DFT results

a-InGaZnO (In:Ga:Zn = 2:3:1), O atom (neighbours Zn at 2.01 Å (which has 3 O), In at 2.12 Å (5 O), In at 2.15 Å (6 O), In at 2.30 Å (6 O); 2.71 Å from the defect) at an O vacancy (charge 0; the missing O was bonded to 2 In, 1 Ga and 1 Zn; nearest metals Zn at 1.6 Å, Ga at 1.7 Å, In at 2.4 Å, In at 2.6 Å and In at 3.5 Å) / r2SCAN with half a core hole (remark: such values missed their lab check; a learned potential made the glass) / E_onset(with defect) − E_onset(without defect) for the same atom's O K-edge absorption -0.11 eV / O K-edge absorption centroid shift relative to the same atom without the defect -0.08 eV
a-In-Ga-O (cation ratio In:Ga = 2:1), O atom (neighbours Ga at 1.80 Å (which has 4 O), Ga at 1.82 Å (4 O), In at 2.20 Å (6 O); 2.54 Å from the defect) at an O vacancy (charge +2; the missing O was bonded to 1 In and 2 Ga; nearest metals Ga at 2.6 Å, In at 2.7 Å, In at 2.9 Å, Ga at 2.9 Å and Ga at 3.5 Å) / LAK with a full core hole on r2SCAN geometries (remark: such values missed their lab check; a learned potential made the glass; includes a lasting rearrangement of the glass) / E_onset(with defect) − E_onset(without defect) for the same atom's O K-edge absorption -0.64 eV / O K-edge absorption centroid shift relative to the same atom without the defect -0.01 eV
a-Ga-Zn-O (cation ratio Ga:Zn = 1:1), O atom (neighbours Ga at 1.82 Å (which has 4 O), Ga at 1.90 Å (3 O), Zn at 1.96 Å (4 O); 3.5 Å from the defect) at an O vacancy (charge 0; the missing O was bonded to 3 Ga; nearest metals Ga at 1.5 Å, Ga at 1.9 Å, Ga at 2.1 Å, Zn at 3.2 Å and Zn at 3.6 Å) / r2SCAN with half a core hole (remark: such values missed their lab check; a learned potential made the glass; includes a lasting rearrangement of the glass) / E_onset(with defect) − E_onset(without defect) for the same atom's O K-edge absorption -0.55 eV / O K-edge absorption centroid shift relative to the same atom without the defect -0.07 eV
amorphous In-Zn oxide (In:Zn = 1:5), O atom (of a hydroxyl; neighbours Zn at 1.97 Å (which has 4 O), Zn at 2.01 Å (4 O), Zn at 2.06 Å (4 O); H at 1.006 Å; 1.01 Å from the defect) at interstitial H (charge +1; as a hydroxyl; nearest metals Zn at 2.2 Å, Zn at 2.3 Å, Zn at 2.4 Å, Zn at 2.5 Å and Zn at 2.6 Å) / r2SCAN with half a core hole (remark: such values missed their lab check; a learned potential made the glass) / E_onset(with defect) − E_onset(without defect) for the same atom's O K-edge absorption 2.32 eV / O K-edge absorption centroid shift relative to the same atom without the defect 1.34 eV
a-Ga₂O₃, O atom (of a hydroxyl; neighbours Ga at 1.87 Å (which has 4 O), Ga at 1.98 Å (5 O); H at 0.983 Å; 0.98 Å from the defect) at interstitial H (charge +1; as a hydroxyl; nearest metals Ga at 2.4 Å, Ga at 2.5 Å, Ga at 2.8 Å, Ga at 3.0 Å and Ga at 3.1 Å) / LAK with a full core hole on r2SCAN geometries (remark: such values missed their lab check; a learned potential made the glass; includes a lasting rearrangement of the glass) / E_onset(with defect) − E_onset(without defect) for the same atom's O K-edge absorption 0.93 eV / O K-edge absorption centroid shift relative to the same atom without the defect 1.26 eV
a-InGaZnO (In:Ga:Zn = 3:2:1), O atom (of a hydroxyl; neighbours In at 2.26 Å (which has 6 O), In at 2.28 Å (7 O), In at 2.39 Å (6 O), In at 2.54 Å (6 O); H at 0.981 Å; 0.98 Å from the defect) at interstitial H (charge +1; as a hydroxyl; nearest metals In at 2.6 Å, In at 2.7 Å, In at 2.7 Å, Ga at 2.8 Å and In at 3.0 Å) / r2SCAN with a full core hole (remark: such values missed their lab check; a learned potential made the glass) / E_onset(with defect) − E_onset(without defect) for the same atom's O K-edge absorption 2.06 eV / O K-edge absorption centroid shift relative to the same atom without the defect 1.01 eV
a-InGaZnO (In:Ga:Zn = 4:2:3), O atom (neighbours Zn at 1.92 Å (which has 3 O), Ga at 2.10 Å (5 O), In at 2.10 Å (5 O), In at 2.58 Å (6 O); 3.3 Å from the defect) at an O vacancy (charge 0; the missing O was bonded to 1 In, 1 Ga and 1 Zn; nearest metals Ga at 1.5 Å, In at 1.7 Å, Zn at 2.3 Å, In at 3.2 Å and Zn at 3.4 Å) / LAK with a full core hole on r2SCAN geometries (remark: such values missed their lab check; a learned potential made the glass) / E_onset(with defect) − E_onset(without defect) for the same atom's O K-edge absorption 0.03 eV / O K-edge absorption centroid shift relative to the same atom without the defect -0.34 eV
a-In-Ga-O (cation ratio In:Ga = 1:5), O atom (neighbours Ga at 1.77 Å (which has 4 O), Ga at 1.82 Å (3 O); 2.96 Å from the defect) at an O vacancy (charge 0; the missing O was bonded to 3 Ga; nearest metals Ga at 1.5 Å, Ga at 1.5 Å, Ga at 3.4 Å, Ga at 3.7 Å and Ga at 3.7 Å) / r2SCAN with a full core hole (remark: such values missed their lab check; a learned potential made the glass; includes a lasting rearrangement of the glass) / E_onset(with defect) − E_onset(without defect) for the same atom's O K-edge absorption -0.68 eV / O K-edge absorption centroid shift relative to the same atom without the defect 0.02 eV
a-Ga-Zn-O (cation ratio Ga:Zn = 5:1), O atom (of a hydroxyl; neighbours Ga at 1.88 Å (which has 4 O), Ga at 1.91 Å (5 O); H at 0.997 Å; 1.0 Å from the defect) at interstitial H (charge +1; as a hydroxyl; nearest metals Ga at 2.5 Å, Ga at 2.6 Å, Ga at 2.6 Å, Ga at 2.7 Å and Ga at 3.3 Å) / LAK with a full core hole on r2SCAN geometries (remark: such values missed their lab check; a learned potential made the glass; includes a lasting rearrangement of the glass) / E_onset(with defect) − E_onset(without defect) for the same atom's O K-edge absorption 0.89 eV / O K-edge absorption centroid shift relative to the same atom without the defect 1.15 eV
amorphous In-Zn oxide (In:Zn = 1:2), O atom (neighbours Zn at 1.90 Å (which has 4 O), Zn at 1.91 Å (4 O), Zn at 1.92 Å (4 O); 2.16 Å from the defect) at an O vacancy (charge 0; the missing O was bonded to 2 In and 2 Zn; nearest metals Zn at 2.1 Å, Zn at 2.2 Å, In at 2.3 Å, In at 2.6 Å and Zn at 3.3 Å) / r2SCAN with half a core hole (remark: such values missed their lab check; a learned potential made the glass) / E_onset(with defect) − E_onset(without defect) for the same atom's O K-edge absorption -0.71 eV / O K-edge absorption centroid shift relative to the same atom without the defect -0.15 eV
amorphous In2O3, O atom (neighbours In at 2.06 Å (which has 4 O), In at 2.10 Å (5 O), In at 2.21 Å (6 O); 2.65 Å from the defect) at an O vacancy (charge +2; the missing O was bonded to 3 In; nearest metals In at 2.1 Å, In at 2.2 Å, In at 2.5 Å, In at 3.4 Å and In at 3.8 Å) / r2SCAN with a full core hole (remark: such values missed their lab check; a learned potential made the glass) / E_onset(with defect) − E_onset(without defect) for the same atom's O K-edge absorption -0.60 eV / O K-edge absorption centroid shift relative to the same atom without the defect 0.06 eV
amorphous In-Ga-Zn oxide (In:Ga:Zn = 3:1:1), O atom (of a hydroxyl; neighbours Ga at 1.92 Å (which has 6 O), Zn at 2.03 Å (5 O), In at 2.59 Å (6 O); H at 0.984 Å; 0.98 Å from the defect) at interstitial H (charge +1; as a hydroxyl; nearest metals Ga at 2.4 Å, Zn at 2.4 Å, Zn at 2.7 Å, In at 3.0 Å and In at 3.2 Å) / r2SCAN with a full core hole (remark: such values missed their lab check; a learned potential made the glass) / E_onset(with defect) − E_onset(without defect) for the same atom's O K-edge absorption 1.93 eV / O K-edge absorption centroid shift relative to the same atom without the defect 0.90 eV
amorphous In-Ga-Zn oxide (In:Ga:Zn = 4:1:1), O atom (neighbours Ga at 1.83 Å (which has 4 O), In at 2.06 Å (5 O), In at 2.11 Å (5 O); 2.66 Å from the defect) at an O vacancy (charge +2; the missing O was bonded to 2 In and 1 Ga; nearest metals In at 2.3 Å, Ga at 2.6 Å, In at 2.8 Å, Zn at 3.0 Å and In at 3.8 Å) / r2SCAN with half a core hole (remark: such values missed their lab check; a learned potential made the glass) / E_onset(with defect) − E_onset(without defect) for the same atom's O K-edge absorption -0.06 eV / O K-edge absorption centroid shift relative to the same atom without the defect -0.24 eV
amorphous In-Ga oxide (In:Ga = 3:1), O atom (neighbours In at 2.10 Å (which has 5 O), In at 2.14 Å (5 O), In at 2.18 Å (5 O); 2.86 Å from the defect) at an O vacancy (charge +2; the missing O was bonded to 4 In; nearest metals In at 2.2 Å, In at 2.4 Å, In at 2.7 Å, In at 2.7 Å and In at 3.3 Å) / r2SCAN with a full core hole (remark: such values missed their lab check; a learned potential made the glass; includes a lasting rearrangement of the glass) / E_onset(with defect) − E_onset(without defect) for the same atom's O K-edge absorption -0.75 eV / O K-edge absorption centroid shift relative to the same atom without the defect 0.06 eV
a-InGaZnO (In:Ga:Zn = 5:1:6), O atom (of a hydroxyl; neighbours Zn at 2.05 Å (which has 4 O), In at 2.18 Å (6 O), In at 2.22 Å (5 O); H at 1.020 Å; 1.02 Å from the defect) at interstitial H (charge +1; as a hydroxyl; nearest metals Zn at 2.2 Å, In at 2.5 Å, Zn at 2.5 Å, In at 2.5 Å and In at 2.6 Å) / r2SCAN with a full core hole (remark: such values missed their lab check; a learned potential made the glass) / E_onset(with defect) − E_onset(without defect) for the same atom's O K-edge absorption 1.50 eV / O K-edge absorption centroid shift relative to the same atom without the defect 0.90 eV
a-InGaZnO (In:Ga:Zn = 3:1:2), O atom (neighbours Zn at 1.97 Å (which has 4 O), In at 2.10 Å (6 O), In at 2.19 Å (4 O), In at 2.42 Å (7 O); 3.58 Å from the defect) at an O vacancy (charge 0; the missing O was bonded to 3 In and 1 Ga; nearest metals In at 1.9 Å, In at 2.1 Å, In at 2.3 Å, Ga at 2.9 Å and Zn at 3.3 Å) / r2SCAN with half a core hole (remark: such values missed their lab check; a learned potential made the glass) / E_onset(with defect) − E_onset(without defect) for the same atom's O K-edge absorption 0.16 eV / O K-edge absorption centroid shift relative to the same atom without the defect 0.17 eV
a-InGaZnO (In:Ga:Zn = 1:4:1), O atom (neighbours Ga at 1.93 Å (which has 4 O), Zn at 1.97 Å (4 O), In at 2.24 Å (5 O), In at 2.25 Å (4 O); 2.79 Å from the defect) at an O vacancy (charge 0; the missing O was bonded to 1 In and 2 Ga; nearest metals In at 1.1 Å, Ga at 1.5 Å, Ga at 3.2 Å, Ga at 3.3 Å and Ga at 3.4 Å) / r2SCAN with a full core hole (remark: such values missed their lab check; a learned potential made the glass; includes a lasting rearrangement of the glass) / E_onset(with defect) − E_onset(without defect) for the same atom's O K-edge absorption -0.27 eV / O K-edge absorption centroid shift relative to the same atom without the defect -0.20 eV
a-InGaZnO (In:Ga:Zn = 1:3:2), O atom (neighbours Ga at 1.94 Å (which has 4 O), Zn at 1.98 Å (4 O), Ga at 1.99 Å (6 O); 2.19 Å from the defect) at an O vacancy (charge 0; the missing O was bonded to 3 Ga; nearest metals Ga at 1.6 Å, Ga at 2.5 Å, Zn at 2.6 Å, Ga at 2.6 Å and Ga at 3.3 Å) / LAK with a full core hole on r2SCAN geometries (remark: such values missed their lab check; a learned potential made the glass) / E_onset(with defect) − E_onset(without defect) for the same atom's O K-edge absorption 0.32 eV / O K-edge absorption centroid shift relative to the same atom without the defect -0.02 eV
a-InGaZnO (In:Ga:Zn = 2:1:3), O atom (of a hydroxyl; neighbours Ga at 2.02 Å (which has 6 O), Zn at 2.08 Å (4 O); H at 0.987 Å; 0.99 Å from the defect) at interstitial H (charge +1; as a hydroxyl; nearest metals Zn at 2.3 Å, Ga at 2.5 Å, Ga at 2.6 Å, In at 2.6 Å and In at 2.9 Å) / LAK with a full core hole on r2SCAN geometries (remark: such values missed their lab check; a learned potential made the glass) / E_onset(with defect) − E_onset(without defect) for the same atom's O K-edge absorption 1.43 eV / O K-edge absorption centroid shift relative to the same atom without the defect 0.44 eV
low-density amorphous structure of InGaZnO₄ at 5.24 grams per cubic centimetre, O atom (neighbours Ga at 1.90 Å (which has 4 O), Ga at 1.93 Å (5 O), In at 2.06 Å (4 O); 2.32 Å from the defect) at an O vacancy (charge +2; the missing O was bonded to 1 In, 1 Ga and 1 Zn; nearest metals Ga at 2.1 Å, In at 2.4 Å, Zn at 2.4 Å, Zn at 2.8 Å and In at 3.2 Å) / LAK with a full core hole on r2SCAN geometries (remark: such values missed their lab check; a learned potential made the glass) / E_onset(with defect) − E_onset(without defect) for the same atom's O K-edge absorption -0.57 eV / O K-edge absorption centroid shift relative to the same atom without the defect -0.49 eV
amorphous In-Ga-Zn oxide (In:Ga:Zn = 1:2:1), O atom (neighbours Ga at 1.81 Å (which has 4 O), Zn at 1.83 Å (3 O), Zn at 1.96 Å (4 O); 2.87 Å from the defect) at an O vacancy (charge +2; the missing O was bonded to 1 In, 1 Ga and 1 Zn; nearest metals Zn at 2.4 Å, Ga at 2.8 Å, In at 2.9 Å, Ga at 3.1 Å and Ga at 3.2 Å) / LAK with a full core hole on r2SCAN geometries (remark: such values missed their lab check; a learned potential made the glass) / E_onset(with defect) − E_onset(without defect) for the same atom's O K-edge absorption -0.31 eV / O K-edge absorption centroid shift relative to the same atom without the defect -0.18 eV
a-InGaZnO (In:Ga:Zn = 5:1:3), O atom (of a hydroxyl; neighbours In at 2.18 Å (which has 5 O), In at 2.20 Å (6 O), Zn at 2.38 Å (5 O); H at 0.998 Å; 1.0 Å from the defect) at interstitial H (charge +1; as a hydroxyl; nearest metals Zn at 2.4 Å, Ga at 2.4 Å, In at 2.4 Å, In at 2.5 Å and Zn at 2.6 Å) / r2SCAN with a full core hole (remark: such values missed their lab check; a learned potential made the glass) / E_onset(with defect) − E_onset(without defect) for the same atom's O K-edge absorption 1.91 eV / O K-edge absorption centroid shift relative to the same atom without the defect 0.90 eV
amorphous In-Ga-Zn oxide (In:Ga:Zn = 10:1:1), O atom (neighbours Ga at 1.89 Å (which has 3 O), In at 2.14 Å (5 O), In at 2.29 Å (5 O), In at 2.29 Å (6 O); 2.27 Å from the defect) at an O vacancy (charge 0; the missing O was bonded to 2 In and 1 Ga; nearest metals Ga at 1.5 Å, In at 1.6 Å, In at 2.3 Å, In at 3.2 Å and In at 3.5 Å) / r2SCAN with half a core hole (remark: such values missed their lab check; a learned potential made the glass) / E_onset(with defect) − E_onset(without defect) for the same atom's O K-edge absorption -0.68 eV / O K-edge absorption centroid shift relative to the same atom without the defect -0.46 eV
a-InGaZnO (In:Ga:Zn = 2:1:1), O atom (neighbours Ga at 1.82 Å (which has 4 O), Zn at 2.08 Å (4 O), Zn at 2.09 Å (4 O), In at 2.26 Å (4 O); 2.1 Å from the defect) at an O vacancy (charge 0; the missing O was bonded to 1 In and 2 Ga; nearest metals In at 1.6 Å, Ga at 1.7 Å, Ga at 2.2 Å, Zn at 3.4 Å and Zn at 3.5 Å) / LAK with a full core hole on r2SCAN geometries (remark: such values missed their lab check; a learned potential made the glass) / E_onset(with defect) − E_onset(without defect) for the same atom's O K-edge absorption -0.43 eV / O K-edge absorption centroid shift relative to the same atom without the defect -0.06 eV
a-Ga-Zn-O (cation ratio Ga:Zn = 1:5), O atom (neighbours Zn at 1.93 Å (which has 4 O), Zn at 1.98 Å (4 O), Zn at 1.99 Å (3 O), Zn at 2.23 Å (4 O); 3.94 Å from the defect) at an O vacancy (charge +2; the missing O was bonded to 4 Zn; nearest metals Zn at 2.0 Å, Zn at 2.2 Å, Zn at 2.6 Å, Zn at 2.9 Å and Zn at 3.3 Å) / LAK with a full core hole on r2SCAN geometries (remark: such values missed their lab check; a learned potential made the glass) / E_onset(with defect) − E_onset(without defect) for the same atom's O K-edge absorption 0.22 eV / O K-edge absorption centroid shift relative to the same atom without the defect 0.47 eV
a-In-Ga-O (cation ratio In:Ga = 1:2), O atom (neighbours Ga at 1.88 Å (which has 5 O), In at 2.06 Å (6 O), In at 2.17 Å (6 O); 3.12 Å from the defect) at an O vacancy (charge 0; the missing O was bonded to 3 Ga; nearest metals Ga at 1.5 Å, Ga at 1.5 Å, Ga at 2.4 Å, Ga at 3.0 Å and Ga at 3.0 Å) / r2SCAN with a full core hole (remark: such values missed their lab check; a learned potential made the glass) / E_onset(with defect) − E_onset(without defect) for the same atom's O K-edge absorption -0.67 eV / O K-edge absorption centroid shift relative to the same atom without the defect 0.41 eV
a-In-Zn-O (cation ratio In:Zn = 5:1), O atom (neighbours Zn at 2.06 Å (which has 4 O), In at 2.17 Å (5 O), In at 2.22 Å (6 O), In at 2.33 Å (5 O); 2.49 Å from the defect) at an O vacancy (charge 0; the missing O was bonded to 3 In and 1 Zn; nearest metals In at 2.1 Å, Zn at 2.1 Å, In at 2.1 Å, In at 2.4 Å and In at 3.8 Å) / LAK with a full core hole on r2SCAN geometries (remark: such values missed their lab check; a learned potential made the glass; it may ionize in a larger cell) / E_onset(with defect) − E_onset(without defect) for the same atom's O K-edge absorption -0.20 eV / O K-edge absorption centroid shift relative to the same atom without the defect -0.39 eV
amorphous In-Zn oxide (In:Zn = 2:1), O atom (neighbours Zn at 1.97 Å (which has 4 O), In at 2.15 Å (4 O), In at 2.22 Å (6 O), In at 2.34 Å (6 O); 2.69 Å from the defect) at an O vacancy (charge +2; the missing O was bonded to 3 In; nearest metals In at 2.0 Å, In at 2.5 Å, In at 3.4 Å, In at 3.5 Å and In at 3.7 Å) / r2SCAN with a full core hole (remark: such values missed their lab check; a learned potential made the glass) / E_onset(with defect) − E_onset(without defect) for the same atom's O K-edge absorption -0.68 eV / O K-edge absorption centroid shift relative to the same atom without the defect -0.01 eV
a-Ga-Zn-O (cation ratio Ga:Zn = 1:2), O atom (neighbours Ga at 1.85 Å (which has 4 O), Zn at 1.97 Å (3 O), Zn at 2.06 Å (3 O), Zn at 2.09 Å (5 O); 2.75 Å from the defect) at an O vacancy (charge 0; the missing O was bonded to 1 Ga and 2 Zn; nearest metals Ga at 1.5 Å, Zn at 1.6 Å, Zn at 2.0 Å, Ga at 3.1 Å and Zn at 3.6 Å) / r2SCAN with half a core hole (remark: such values missed their lab check; a learned potential made the glass) / E_onset(with defect) − E_onset(without defect) for the same atom's O K-edge absorption -0.76 eV / O K-edge absorption centroid shift relative to the same atom without the defect -0.13 eV
a-Ga-Zn-O (cation ratio Ga:Zn = 2:1), O atom (neighbours Ga at 1.84 Å (which has 4 O), Ga at 1.95 Å (3 O), Zn at 2.03 Å (4 O), Zn at 2.38 Å (5 O); 3.26 Å from the defect) at an O vacancy (charge 0; the missing O was bonded to 2 Ga and 1 Zn; nearest metals Ga at 1.5 Å, Ga at 1.5 Å, Zn at 2.3 Å, Ga at 2.9 Å and Ga at 3.3 Å) / LAK with a full core hole on r2SCAN geometries (remark: such values missed their lab check; a learned potential made the glass) / E_onset(with defect) − E_onset(without defect) for the same atom's O K-edge absorption -0.36 eV / O K-edge absorption centroid shift relative to the same atom without the defect 0.09 eV
a-In-Zn-O (cation ratio In:Zn = 1:1), O atom (neighbours In at 2.02 Å (which has 5 O), In at 2.05 Å (5 O), Zn at 2.09 Å (5 O), Zn at 2.33 Å (5 O); 2.54 Å from the defect) at an O vacancy (charge +2; the missing O was bonded to 3 In and 1 Zn; nearest metals Zn at 1.8 Å, In at 2.5 Å, In at 2.7 Å, In at 2.7 Å and Zn at 3.0 Å) / r2SCAN with half a core hole (remark: such values missed their lab check; a learned potential made the glass; includes a lasting rearrangement of the glass) / E_onset(with defect) − E_onset(without defect) for the same atom's O K-edge absorption -0.28 eV / O K-edge absorption centroid shift relative to the same atom without the defect 0.12 eV
a-InGaZnO (In:Ga:Zn = 1:1:2), O atom (neighbours Zn at 1.88 Å (which has 3 O), In at 2.12 Å (5 O), In at 2.19 Å (5 O); 2.44 Å from the defect) at an O vacancy (charge +2; the missing O was bonded to 1 In and 3 Zn; nearest metals In at 2.1 Å, Zn at 2.3 Å, Zn at 2.5 Å, Zn at 2.8 Å and Ga at 3.4 Å) / r2SCAN with a full core hole (remark: such values missed their lab check; a learned potential made the glass) / E_onset(with defect) − E_onset(without defect) for the same atom's O K-edge absorption -1.04 eV / O K-edge absorption centroid shift relative to the same atom without the defect -0.02 eV